Calculated properties

Crystal, Symmetry, System, Functional, Remark, Result
ordered InTe0.125S0.25Se0.625, -, "V_In× center (site 1 of 8) in a sheet, 32-atom cell", r²SCAN+D3(BJ)-ATM, doubtful, total magnetization of the cell 0.333 μB; max. atomic spin moment ms 0.041 μB
SiU, #62, "(010) surface, 5.2 Å film", PBEsol, doubtful: the result may have an error that comes from the set-up or the analysis, max. atomic spin moment ms 1.357 μB